Calculated properties

Calculations on the (01-1) surface of Zn3Mn2Ta4O16 in P1 with r²SCAN (remark: may be polar) yield a surface energy γ of 1.1 J/m².
Calculations on AgGe₃S₈F₄₈ in C2/m with r2SCAN+rVV10 yield a density of 2.95 g cm⁻³, a signed distance to the hull of all other phases (positive above) of 87 meV/atom and a cohesive energy of 3.33 eV/atom.
With r²SCAN, we obtain for gallium vanadate in I4̄ an average volume per atom of 19 Å3/atom.
Calculations on AlSc₃N₂ in P6₃/mmc with GGA-PBEsol yield a mean surface energy of the equilibrium morphology of 1.63 J/m², a surface area fraction of the dominant form on the equilibrium crystal shape of 50 %, a flatness of the crystal's equilibrium form of 1, a Wulff shape elongation of 1.27, a particle sphericity from the Wulff construction of 0.93 and a formation energy E_f of 5 nm NPs of -1.336 eV/atom.